Computed values

Crystal & Space group & Case & Theory & Remark & Result \\
\hline
amorphous 4:2:3 indium-gallium-zinc oxide & - & O atom (bonded to 2 In and 1 Ga; to 2 In, 1 Ga and 1 Zn without the defect; 2.71 Å from the defect) at interstitial H (charge -1; as H on metal; nearest metals Zn at 1.6 Å, In at 2.0 Å, Zn at 2.7 Å, Zn at 2.8 Å and Zn at 3.1 Å) & HSE06 on r2SCAN geometries & such values missed their lab check; a learned potential made the glass; usually not the lowest form at this charge; includes a lasting rearrangement of the glass; the sign means little, as η is near 1 & electric quadrupole coupling constant C_Q of the O-17 nucleus 4.13 MHz \\
CH$_{3}$NC(CH$_{3}$)NCH$_{2}$ adsorbed on the Al-terminated NiAl(100) surface & - & - & rev-vdW-DF2 & - & minimum bond length from adsorbed-species carbon to surface aluminum 2.05 Å; minimum bond length from adsorbed-species nitrogen to surface aluminum 1.94 Å; maximum C-N bond length within the adsorbate 1.48 Å; carbon–carbon bond length in the adsorbate 1.50 Å \\
clean Y$_{2}$O$_{3}$(111), bixbyite (D5_3) structure & - & reaction Y* + TaF5(g) → [1 Ta in Y's place, with 2 F adsorbed]* + YF3(g) at a top Y atom (originally bonded to 5 O), surface area of 1.94 nm² per cell & r2SCAN+rVV10 & not checked against measurements & conversion-step reaction energy (negative = exothermic) -2.92 eV \\
AlOs & Pm-3m, #221 & substitutional Zr on the Os site (ZrOs), element-rich limits at μ$_{i}$ = μ$_{i}$(pure element) or where a vacancy formation energy reaches zero, other compounds neglected & PBEsol on r2SCAN geometries & not checked against measurements & solution energy of Zr under Os-rich conditions, relative to bulk Zr 0.17 eV; solution energy of Zr under Al-rich conditions, relative to bulk Zr -0.54 eV \\
aqueous [Pd(HSO$_{4}$)(H$_{2}$O)$_{3}$]⁺ ion & - & square planar, singlet, ligand bound by 1 sulfuryl O, protonated at sulfuryl O; ligand, in any protonation state: sulfate & B3LYP-D4/C-PCM with 12 explicit outer waters & a species often fell apart among outer waters & mean d(Pd–Osulfuryl) 2.035 Å; average palladium–water bond length 2.041 Å; no. of H-bonds donated to outer H₂O 6; number of hydrogen bonds accepted from outer-sphere water molecules 4 \\
β-Ga$_{2}$O$_{3}$ & - & S-N pair (SO–NO), charge 0, spin 1/2, on the O site with 3 Ga at a mean 1.91 Å and the O site with 3 Ga at a mean 1.87 Å, about C1 symmetry, nucleus: Ga with 3 O at 1.84 to 1.87 Å and 1 N at 1.89 Å, 1.89 Å from the atom with the most spin & r2SCAN on HSE06 geometries & this charge is never the stable one; the isotropic part lacks core polarization; in a test radical the isotropic part was over 25% off the all-electron value & isotropic hyperfine parameter a(⁶⁹Ga) -125 MHz; dipolar hyperfine coupling T(⁶⁹Ga) (A∥ = A$_{iso}$ + 2T) 3.16 MHz \\
diamond cubic Si & Fd-3m & Au on Si's site next to interstitial Mn, charge -1, spin 5/2, about C3v symmetry, nucleus: Si with 3 Si at 2.33 to 2.39 Å, 1 Au at 2.43 Å and 1 Mn at 2.76 Å, 2.76 Å from the atom with the most spin, mean of 3 alike & DD-PBE0 on HSE06 geometries & sensitive to the k-mesh & spin density integrated over the atom's Voronoi cell 0.072 electrons \\
bare monoclinic HfO2(001) & - & surface Hf atom (bonded to 5 O, and to N of the adsorbate; 0.8 Å below the adsorbate-free surface's top heavy atom) beside intact adsorbed HNMe2, coverage 0.95 per nm² & PBEsol ΔSCF on r2SCAN+rVV10 geometries & its lab check passed, but had no case like this; the surface is metastable, as it has a lower form; less sure for a transition metal in a compound & Hf 4f7/2 BE shift from the substrate signal 0.00 eV \\
amorphous 5:1:3 indium-gallium-zinc oxide & - & O atom (bonded to 4 In at 2.15 to 2.22 Å), defect-free, melt-quenched sample 5 & HSE06 on r2SCAN geometries & such values missed their lab check; a learned potential made the glass & electric quadrupole coupling constant C_Q of the O-17 nucleus 3.61 MHz \\
N substituting for O near the a-HfO$_{2}$/a-InGa$_{3}$Zn$_{2}$O$_{8}$ interface & - & site with 2 Ga and 1 In neighbors in amorphous InGa$_{3}$Zn$_{2}$O$_{8}$, 2.3 Å away from interface 1 & hybrid DFT (HSE06) & one site in one model; its depth differs with its charge & net spin moment of the cell at charge +4 1 μB; d$_{min}$ of the N atom (bond to O, q = +4) 1.293 Å; IAO partial charge on N (charge state +4) 0.15 e; largest atomic Hirshfeld spin population, on N, charge state +4 0.52 μB \\
surface reaction CH$_{3}$NCH$_{2}$* → CH$_{3}$N* + CH$_{2}$* on θ-phase CuAl$_{2}$(101) (Al/Cu termination) & - & - & harmonic transition-state theory on optB88-vdW//rev-vdW-DF2 & the same calculation in rev-vdW-DF2 missed its lab check on barriers & log10 of the forward rate constant in s⁻¹ at 200 °C -1.7; log10 of the forward rate constant in s⁻¹ at 300 °C 1.0; log10 of the forward rate constant in s⁻¹ at 400 °C 2.9; log10 of the reverse rate coefficient in s⁻¹ per surface site at 300 °C, for unit coverages of the reacting species -2.5; common logarithm of the reaction probability per molecule striking the surface from the gas at 300 °C -3.1 \\
wurtzite ZnO & P63mc & In on Zn's site next to Li on Zn's site, charge 0, atom: In with 4 O at 2.02 to 2.10 Å, part of the defect & HSE06 ΔSCF on r2SCAN geometries & such values missed their lab check, which had only other elements & In 3d XPS chemical shift vs. In on the Zn site (q = +1) -0.54 eV \\